Simulation summary

| compound | case | method | remark | result |
|---|---|---|---|---|
| β-Si<sub>3</sub>N<sub>4</sub>(0001) covered with NH<sub>2</sub> (6.0 nm⁻²) and NH (6.0 nm⁻²) | band of the antisymmetric Mo-F stretch of F bonded to Mo (mixed with the motion of the slab's own bonds; 2 modes per cell) at the reacting site after the step N-H* + MoF6 → N-MoF5* + HF, cell covering 1.5 square nanometres | DFT (PBEsol) | other bonds also changed, which the equation doesn't show; the product may have lower forms | mean length of the stretching bonds 1.893 Å |
| breaking of the Si-N bond by HF<sub>2</sub>⁻(aq) in SiN_x modeled as the cluster SiF<sub>3</sub>-NHSiH<sub>3</sub> | 1 further explicit water, [etchant] = 1 M, associative path, not the lowest found | PBE0-D3(BJ)/SMD//B3LYP-D4 | this method missed its lab check; rough, as a constrained structure stands in for a saddle; the vibrations don't confirm a saddle; with so few waters the barrier may be far off; ωB97M-V's Si-N barriers are far below those from measured etch rates | Gibbs energy barrier at 25 °C (largest rise from the reactants or any minimum reached first) 35.0 kJ/mol |
| TMS-functionalized amorphous SiO<sub>2</sub> with 2.1 O-TMS groups/nm² and 2.1 OH groups/nm² | etch step (*O)3Si(OSi(CH3)3) + HF(g) → (*O)3SiF + Si(CH3)3(OH)(g) (HF replacing OSi(CH3)3), four-coordinate Si site, Si-O = 1.59/1.61/1.65/1.65 Å in the initial state, 1.59 Å bond dissociates, 1.45 nm² periodic cell | r2SCAN+rVV10 | one patch of a glass that a learned potential made; one site of one small amorphous model; the product has a lower form | calculated gap of the thin slab with its surface states (after the step, with any gaseous product gone) 5.61 eV |
| In<sub>2</sub>O<sub>3</sub> with an amorphous structure | In atom (bonded to 5 O at 2.05 to 2.32 Å), defect-free quenched configuration #6 | DFT (r2SCAN) | such values missed their lab check, which had only other elements; a learned potential made the glass | quadrupole coupling C_Q of ¹¹⁵In -189 MHz; field-gradient asymmetry η 0.30 |
| amorphous indium zinc oxide with an atomic In:Zn ratio of 5:1 | O atom (of a hydroxyl; neighbours Zn at 2.06 Å (which has 4 O), In at 2.21 Å (5 O), In at 2.46 Å (6 O); H at 0.972 Å; 0.97 Å from the defect) at an O vacancy holding two H (charge +2; as one H on metal and a hydroxyl; the missing O was bonded to 3 In; nearest metals In at 2.0 Å, In at 2.1 Å, In at 2.3 Å, Zn at 3.4 Å and In at 3.6 Å) | HSE06 on r2SCAN geometries | such values missed their lab check; a learned potential made the glass | quadrupole coupling C_Q of ¹⁷O -5.73 MHz; field-gradient asymmetry η 0.56 |
| freestanding (111)-oriented nonpolar Pbcn Hf<sub>0.5</sub>Zr<sub>0.5</sub>O<sub>2</sub> thin film with a thickness of 5 cation layers | hkl relative to a 4.9 Å × 5.7 Å × 5.2 Å cell, alternating Hf and Zr cation planes, each surface covered with 1 HF per 48 Å² cell | r2SCAN+rVV10 | not checked against measurements; it may have no barrier to the lower form; sensitive to the arrangement of H; only metastable | change from the bulk in the spacing between cation layers 1 and 2 (counted from the face with the higher vacuum level) 0.0 %; change from the bulk in the spacing between cation layers 2 and 3 (counted from the face with the higher vacuum level) 0.3 %; change from the bulk in the spacing between cation layers 3 and 4 (counted from the face with the higher vacuum level) 0.2 %; change from the bulk in the spacing between cation layers 4 and 5 (counted from the face with the higher vacuum level) 0.0 % |
| a-Al<sub>2</sub>O<sub>3</sub>/a-In<sub>3</sub>GaZn<sub>2</sub>O<sub>8</sub> stack | O atom (bonded to 1 H at 1.00 Å and 2 In at 2.13 to 2.23 Å; bonded to the added H; 2.2 Å into the amorphous In3GaZn2O8 from the interface) at C on O's site with added H (charge +5; 0.7 Å into the amorphous In3GaZn2O8 from the interface) in a stack | HSE06 ΔSCF | atoms' shifts narrowly missed their lab check; one small model of the interface; includes a wider rearrangement of the stack; an unsure alignment; atoms move off their sites | core-level O 1s binding-energy shift (relative to the mean line inside the amorphous In3GaZn2O8 without the defect) 1.11 eV |
| out-diffusion of hydrogen at the stepped (211) surface of rhodium | hydrogen coverage 1.4 nm⁻², from the most favorable site 2.15–4.3 Å beneath the surface to the most favorable one at most 2.15 Å beneath it, neglecting quantum tunneling | r2SCAN+rVV10 + harmonic transition-state theory on rescaled rev-vdW-DF2 geometries and vibrations | the same calculation in rev-vdW-DF2 missed its lab check; the slab may have a lower magnetic state | log10 of the rate constant in s⁻¹ (200 °C) 7.3; log10 of the rate constant in s⁻¹ (300 °C) 8.3; log10 of the rate constant in s⁻¹ (400 °C) 8.9 |
| an O vacancy near the interface of amorphous Al2O3 on monolayer WSe2 | 4.1 Å into the amorphous Al2O3 from interface 1, at a site bonded to 4 Al | HISS | one site in one model; one charge is only metastable; includes a wider rearrangement of the stack; not converged with the cell's size; an unsure charge correction; a lower structure may be missing; the same calculation in HSE06 missed its lab check | transition level above valence band of monolayer WSe2 (+2/+1) 2.83 eV; transition level above valence band of monolayer WSe2 (+2/0) 2.38 eV |
| Al<sub>3</sub>Sc (L12, Cu3Au structure type), Σ5 (310)[001] symmetric tilt GB, Ni on Al site | one segregated atom for every 1.06 nm² of boundary | DFT (PBEsol) | not checked against measurements | segregation energy from a substitutional site in bulk Al3Sc (negative if bound) (most stable site) -1.09 eV |
| the aqueous oxidation of the Si-Si bond of SiF-Si at a corner of a ten-atom cage cut from silicon and capped with H, as on a (111) face (a cluster model of silicon) by ClO⁻ | 3 further explicit waters, etchant at 1 mol/L, multistep oxidation | ωB97M-V/SMD//B3LYP-D4 | this method missed its lab check; the vibrations don't confirm a saddle; only the oxidant's O transfer was searched, and its Cl transfer may be much faster | Gibbs energy barrier at 25 °C (largest rise from the reactants or any minimum reached first) 40.9 kJ/mol; log10 of the Eyring rate per bond in s⁻¹ (25 °C, 1 mol/L of etchant) 5.6; log10 of the second-order Eyring rate constant per bond in L mol⁻¹ s⁻¹ (25 °C, dilute limit) 5.6 |
| InSb (F-43m) with Be on 3.12% of the In sites (4.5×10²⁰ cm⁻³) | periodic array of neutral dopants, at the undoped r2SCAN+rVV10 lattice, no spin-orbit coupling | HSE06 on r2SCAN geometries | not checked against measurements | shift of the valence band edge on doping (aligned at the host's cores) 0.046 eV; spectral weight kept by the valence band edge 98 %; share of the valence band edge on Be 0.3 %; shift of the conduction band edge on doping (aligned at the host's cores) 0.057 eV; spectral weight kept by the conduction band edge 99 %; share of the conduction band edge on Be 1.0 % |